Simulation summary

We ran BEEF-vdW on VCrSe4 (space group P2/m) (remark: doubtful: it includes the strain energy of another functional's geometry) and found that its mixing enthalpy with respect to P-3m1 VSe2 and P-3m1 CrSe2 is 11.61 meV per atom.

When CrV3Se8 (space group P-3m1) is calculated with BEEF-vdW (remark: doubtful: it includes the strain energy of another functional's geometry), the mixing enthalpy with respect to P-3m1 VSe2 and P-3m1 CrSe2 is 10.86 meV per atom.